First-principles data

formula; symmetry; case; method; remark; result
aqueous [Ru(C6H6NO6)(H2O)2]; -; "octahedral, doublet, ligand bound by 1 amine N and 3 carboxyl O; ligand, in any protonation state: nitrilotriacetate"; B3LYP-D4/C-PCM with no outer waters; -; "O–H distance for the bond involving the most positive hydrogen atom 0.973 angstrom; zero-point energy 485.1 kJ/mol; coordination number of Ru 6"
Nb; No. 229; exchange of a solute V atom with a neighboring Nb vacancy, jump vector (0.5, 0.5, 0.5) in fractional coordinates, jump length 2.86 Å; RPBE + a wind-force scattering model; "the same calculation in r2SCAN missed its lab check; not relaxed in its magnetic state; its sign is often wrong in transition metals"; electron-wind coefficient K = Z*_wind ρ for current along the jump (negative for a push along the electron flow) 97 μΩ-cm
AlN(10-10), with one NH2 on each top Al and one H on each top N; -; "band of the bend of NH bonded to three Al (the highest in wavenumber of 3 such; one mode per cell) at the reacting site after the step N-H* + HfCl4 → N-HfCl3* + HCl, 0.9 nm² cell"; GGA-PBEsol; "not checked against measurements; the product may have lower forms"; out-of-plane IR intensity per cell 0.3 km/mol
phenol adsorbed on Si(100)-(2×1), with one Cl on each dimer atom; -; molecularly adsorbed at 0.85 per nm²; r2SCAN+rVV10; not checked against measurements; adsorption energy (negative if bound) -0.35 eV
monoclinic HfO₂; -; N–Ba defect pair (NO–BaHf), charge +2, at a 3-fold site of O, C1 symmetry, local vibrational mode: the highest of 2, mainly a stretch of O-N; r²SCAN; -; "proportion of the vibrational mode's kinetic energy localised on the nitrogen of the defect 0.61; normalized kinetic energy distribution (KED) weight in the mode for a neighboring O atom 1.34 Å away from the defect's N 0.29; normalized kinetic energy distribution (KED) weight in the mode for a neighboring O atom 1.39 Å away from the defect's N 0.09"
clean Si(001)-2x1, Ge top layer; -; reaction BH3(g) → BH2* + H* (dissociative adsorption) at the two atoms of one dimer (bare Ge and bare Ge), 2.36 nm² supercell; HSE06-D3(BJ)//r2SCAN+rVV10; r2SCAN+rVV10 missed its lab check on barriers; "activation barrier relative to the adsorbed state 0.13 eV; ΔETS with reactants at infinite separation as reference -1.36 eV; reverse barrier 0.11 eV"
bare Co(0001) surface; -; "O atom (in C5O5W; bonded to C; one of 3 alike) of reacted W(CO)6 (split into C5O5W (on Co) and CO (on Co)), adsorbate coverage of 1.19 per nm²"; r2SCAN on r2SCAN+rVV10 geometries; other products may be lower; "Q_Bader of O (ground state) -1.12 e; O Bader charge (core-hole state, incl. hole charge) -0.73 e; number of electrons gained by the adsorbate on core-hole formation from Bader analysis, which overestimates the charge transfer 0.91; full span of initial-state O 1s XPS shifts within the set of like atoms (highest − lowest) 0.28 eV"
MoSi₂; No. 139; Ni replacing Mo at a stacking fault with (110) fault plane, R = 1/4[1-11]; r²SCAN; -; "Q_Bader(Ni), site nearest the fault plane -0.21 e; nearest-neighbour distance of Ni at the site closest to the fault plane 2.388 angstrom; net atomic charge of Ni from Bader analysis, far from the fault -0.16 e; shortest bond length of Ni in the bulk-like region away from the fault 2.571 angstrom; ΔV_rel at a site remote from the fault plane -2.6 Å3"
the gas-phase ligand exchange Ru(Me-amd)2(CO)2 + Si2H6 → RuH(Me-amd)(CO)2 + CH3NC(CH3)N(CH3)SiH2SiH3; -; Me-amd: N,N'-dimethylacetamidinate; PW6B95-D3(BJ)//ωB97X-D3(BJ) (ωB97X-V for some structures); not checked against measurements; enthalpy change from reactants to products at 298 K 7.5 kJ/mol
Nb₂N; No. 162; interstitial H (Hᵢ) diffusion; r2SCAN+rVV10 on rescaled r2SCAN geometries; "not checked against measurements; reaching this path from the most stable site may cost more"; "Em (3D diffusion, without ZPE) 0.97 eV; Em for 3D diffusion (incl. r2SCAN ZPE) 1.04 eV"
interstitial Li in amorphous Si₃N₄; -; total charge +1, sample mean over the set of cells; r2SCAN+rVV10 on r2SCAN geometries; "not checked against measurements; a learned potential made the glass; the guest binds to a flaw of the glass in some cells"; Em (10 Å, from lowest-energy site) 2.21 eV
low-density a-SiO₂; -; reaction Si-O + HF → Si-F + H-O of one molecule with one Si-O bond, single reaction site picked for a low TS: breaking bond 1.61 Å, first shell of attacked Si 4 O, first shell of leaving O 2 Si, angle at leaving atom 125°; rev-vdW-DF2 on r2SCAN+rVV10 geometries; "the same calculation in r2SCAN+rVV10 missed its lab check on reaction energies; the glass is a bond-switching model"; net reaction energy E_rxn (reference: molecule in vacuum and empty glass matrix, negative values favorable) -0.31 eV
pristine W(110); -; "reaction Hf(OtBu)4 → C16H35HfO4* + H* (by C-H scission; Hf(OtBu)4 = tetrakis(tert-butoxo)hafnium) at a full inhibitor layer of trimethoxy(propyl)silane (bound by Si(nPr)(OMe)3 → SiC5H13O2* + CH2O* + ½ H2; 2.0 per nm²), less one molecule per cell,, cell footprint 1.48 nm², gas pressure set to 10 Pa"; transition-state theory on optB88-vdW//r2SCAN+rVV10; "not checked against measurements; assumes that the H is carried off; the reference layer relaxed to a lower form; with estimated vibrations"; "log10 of the site-normalized net reaction rate in s⁻¹ at 150 °C, with competing channels neglected 3.3; log10 of the site-normalized net reaction rate in s⁻¹ at 250 °C, with competing channels neglected 2.2; log10 of the site-normalized net reaction rate in s⁻¹ at 350 °C, with competing channels neglected 0.7"
alpha-Al₂O₃; No. 167; vacancy–N defect pair (VO–NO), q = +1; r²SCAN; -; "net Bader charge of one oxygen atom located 4.0 Å from the centre of the defect -1.67 e; net Bader charge of one oxygen atom located 4.8 Å from the centre of the defect -1.67 e"
dissociative attachment process e + SnF₃I → F + SnF₂I⁻ in the gas phase; -; -; r2SCAN-D4//ωB97X-D3(BJ); not checked against measurements; thermodynamic threshold (T = 0 K) 0.58 eV
isolated slab with 6 metal-atom layers built from bulk antipolar Pbca ZrO₂ in the (100) orientation; -; top and bottom surfaces each with 1 NH₃ added per 27 Å², Miller indices of the 10.1 × 5.3 × 5.1 Å cell; r2SCAN+rVV10; not checked against measurements; "avg. bond length (cation layer no. 1 from the surface, top/bottom avg.) 2.121 angstrom; avg. bond length (cation layer no. 2 from the surface, top/bottom avg.) 2.147 angstrom; avg. bond length (cation layer no. 3 from the surface, top/bottom avg.) 2.152 angstrom"
polar o-phase HfO₂ (Pca2_1) doped with Sc on 6.25% of cation sites, with 1.56% of the O sites vacant for charge compensation and a further 1.56% vacant uncompensated; -; cell and ions relaxed to zero stress, single Hf₃₀Sc₂O₆₂ SQS cell; HSE; not checked against measurements; "B_VRH 213 GPa; isotropic aggregate shear modulus, (GV + GR)/2 110 GPa"
bare RuAl (110) substrate; -; Si atom (bonded to 2 H and 2 Cl) of intact adsorbed SiH2Cl2, adsorbate coverage of 1.00 per nm²; r2SCAN ΔSCF on r2SCAN+rVV10 geometries; "not checked against measurements; at best metastable, as a reacted form is lower"; "binding-energy shift ΔEB of the Si 2p3/2 level from that of Si bound to 2 H and 2 Cl in gaseous SiH₂Cl₂ after addition of the adsorbate-free surface's work function φ -1.63 eV; initial-state component of the Si 2p3/2 chemical shift with respect to silicon bonded to 2 hydrogen and 2 chlorine atoms in gaseous SiH₂Cl₂, after adding the work function of the surface before adsorption 1.05 eV; final-state (screening) part of the Si 2p3/2 shift (relative to Si bonded to 2 H and 2 Cl in gaseous SiH2Cl2, after adding the adsorbate-free surface's work function) -2.68 eV"
a-InZnO (In:Zn = 5:1); -; "O atom (bonded to 2 In and 1 Zn; to 3 In and 1 Zn without the defect; 3.63 Å from the defect) at an O vacancy (charge +2; the missing O was bonded to 1 In and 2 Zn; nearest metals In at 2.4 Å, Zn at 2.4 Å, Zn at 2.7 Å, In at 3.6 Å and In at 3.7 Å)"; r²SCAN; "such values missed their lab check; a learned potential made the glass"; "¹⁷O quadrupole coupling constant (C_Q) 4.71 MHz; quadrupolar asymmetry parameter ηQ 0.59"
tetragonal (P42/nmc) Hf0.5Zr0.5O2 with Ce on 12.5% of the cation sites; -; clamped to the polar phase's (111) plane at -2% biaxial strain, in its own lowest orientation, one quasi-random Hf14Zr14Ce4O64 cell; r2SCAN+rVV10; the tetragonal cell is distorted, and is tetragonal only on average; "average Bader charge per Ce atom 2.41 e; average Bader charge per Hf atom 2.73 e; average Bader charge per Zr atom 2.69 e; average Bader charge per O atom -1.34 e"
clean W(110) vs. a-Si₃N₄ bearing 4.3 NH₂/nm² and 4.3 NH/nm²; -; "initial uptake of triethylaluminium after the inhibitor (dimethylamino)trimethylsilane (100 Pa; a full layer wherever it stays), p_precursor = 10 Pa"; transition-state theory on r2SCAN+rVV10 (no better than guessing on published processes); "this method missed its lab check on sticking probabilities; first steps on ideal surfaces, not a film's selectivity; one patch of a glass that a learned potential made; the limits are for a further step that takes 1 s or no time; the slab has a lower form; this approach missed its lab check on selectivity; uptake on W(110) is rough"; "lower limit of log10 of the uptake-rate ratio W(110)/Si₃N₄ at 350 °C -7.3; upper bound on log10 of the uptake-rate ratio, W(110) to Si₃N₄, at 350 °C -5.2"
cyclo[CCH₂CH₂CHCHCHCH₂CH]_ad + O_ad → cyclo[CCCH₂CH₂CHCHCHCH₂]_ad + OH_ad on the (211) surface of Rh; -; -; rev-vdW-DF2; -; "TS C···H distance (bond cleavage) 1.37 angstrom; TS H···O distance (bond formation) 1.35 angstrom; magnitude of the imaginary frequency at the transition state in the rigid-slab approximation 1571 cm^-1; net adsorbate charge at the transition state from Bader analysis -0.89 e; ZPE correction to Ea,fwd -0.16 eV"
monoclinic (P21/c) ZrO2 with Gd on 6.25% of the cation sites and compensating vacancies on 1.56% of the O sites; -; clamped to the polar phase's (001) plane at +1% biaxial strain, in its own lowest orientation, one quasi-random Zr30Gd2O63 cell; HSE06 on r2SCAN+rVV10 geometries; "not checked against measurements; 4f levels left out"; calculated Eg (counting any defect levels) 5.23 eV
single Au atom on suspended monolayer h-BN with a B monovacancy, 2% biaxial tension applied; -; adatom binding site, substrate supercell of 71 atoms; r2SCAN+rVV10; -; "HOMO energy referenced to vacuum at the atom-bearing face -5.41 eV; lowest unoccupied level relative to vacuum on the atom side -3.92 eV"